Simulation summary

[MN12-SX] GaAl3P3Sb [Cm]: calculated Eg^dir = 1.018 eV
[PET-OMat-S (machine-learned potential)] Pb₂MgSnTe₄ [P4mm] (remark: without LO-TO splitting): highest-frequency Γ mode without LO–TO splitting = 184 cm^-1
[r2SCAN] PtAu₂Zn₃ [P4/mmm], lattice parameters set to NiAu₂Zn₃ values (remark: without LO-TO splitting): highest-frequency Γ mode without LO–TO splitting = 205 cm^-1
[PBEsol] PtPd₂Ga [Fmmm]: volume per atom = 14.6 Å³ per atom
[r2SCAN] ZrNb₂Si₂C₅ [P3m1]: lowest zone-center optical phonon frequency (negative if imaginary) = 40.55 cm^-1
[PBEsol] Al₃PAs₂ [P3m1]: static dielectric constant κ = 11.2
[LDA] CaTl₂Br₄ [C2/m] (remark: doubtful: it relaxed to a cell whose proportions differ from the given one's by over 8%): volume per atom = 30.9 Å³ per atom
[MACE-MPA-0 (machine-learned potential)] T-yttrium niobate, -1.5% [001] uniaxial strain: E(ε) − E(0) = 1.510 meV per atom, σ (uniaxial, tension positive) = -2.515 GPa
[vdW-DF3-opt2] Hg₃ZnTe₄ [R3m]: volume per atom = 34.0 Å³ per atom
[r2SCAN+D4+SOC] Hg2Zn4TeSSe4 [C2]: E_form = -0.61 eV per atom
[PBEsol] SrCaPt₃Zn [R3m] (remark: without LO-TO splitting): highest-frequency Γ mode without LO–TO splitting = 228 cm^-1
[AM05] MnRhPtAl [F4̄3m] (remark: doubtful: it includes the strain energy of another functional's geometry): E_form = -0.63 eV per atom
[PBEsol] RbLi₂BiBrCl₅ [P1]: E_form = -1.57 eV per atom
[r2SCAN] NiAgIn₄ [P4/mmm]: volume per atom = 21.6 Å³ per atom
[LDA] In2Al2NP3 [P3m1]: calculated bandgap = 0.00 eV
[PET-MAD-S 1.6 (machine-learned potential)] Ti [P6/mmm], +1.2% uniaxial strain along [1-100]: lowest zone-center optical phonon frequency (negative if imaginary) = 147.6 cm^-1